Simulation summary

AsCuMnS₄ (space group Imma, no. 74) was studied in r2SCAN meta-GGA, where its As rms displacement from equilibrium along a, ⟨u_a²⟩^(1/2), at 298 K equals 0.094 Å, its √⟨u_b²⟩ of As at 298 K equals 0.130 Å, its square root of the c-axis mean-square displacement (MSD) of As at 298 K equals 0.094 Å, its S rms displacement from equilibrium along a, ⟨u_a²⟩^(1/2), at 298 K equals 0.095 Å, its √⟨u_b²⟩ of S at 298 K equals 0.095 Å and its square root of the c-axis mean-square displacement (MSD) of S at 298 K equals 0.090 Å.
BaFeF5 (space group P21/c) was studied in r2SCAN+U, where its Ba rms displacement from equilibrium along a, ⟨u_a²⟩^(1/2), at 298 K equals 0.100 Å, its √⟨u_b²⟩ of Ba at 298 K equals 0.103 Å, its square root of the c-axis mean-square displacement (MSD) of Ba at 298 K equals 0.093 Å, its Fe rms displacement from equilibrium along a, ⟨u_a²⟩^(1/2), at 298 K equals 0.086 Å, its √⟨u_b²⟩ of Fe at 298 K equals 0.098 Å and its square root of the c-axis mean-square displacement (MSD) of Fe at 298 K equals 0.083 Å.